DFT results

compound	system	method	length of the new Cl-Y bond in the product [Å]
(010) surface of YF<sub>3</sub>	ligand transfer F* + TiCl4 → Cl* + TiFCl3, which hands Cl to a top Y atom (originally bonded to 8 F), 1.66 nm² supercell	r²SCAN+rVV10	2.73